DFT results

HfTiSe3Te in P3m1, Sb atom occupying a Te lattice site (SbTe), 1/4 substitution
functional: rVV10
substitution energy: 1.12 eV

Co2PdSi2 in P4/mbm, Bi atom occupying a Si lattice site (BiSi), 1/12 substitution
functional: HSE
remark: doubtful: it includes the strain energy of another functional's geometry
substitution energy: 3.68 eV

Ruddlesden-Popper Ba2SnO4 in I4/mmm, Y substituting for Ba, 1 in 10
functional: r²SCAN
remark: doubtful: a missing or small moment may come from starting with too little spin, or none
substitution energy: 0.73 eV

chalcopyrite-type CuPN2, Al atom occupying a Cu lattice site (AlCu), 1/8 substitution
functional: HSE
remark: doubtful: it includes the strain energy of another functional's geometry
substitution energy: 3.38 eV